Computed values

Ta3Nb2Ru (space group Imma, No. 74) was studied in r2SCAN meta-GGA, where its atomic volume equals 17.1 Å^3/atom.
Ag2MgGeO4 (space group Pmn21) was studied in r2SCAN meta-GGA, where its atomic volume equals 13.7 Å^3/atom.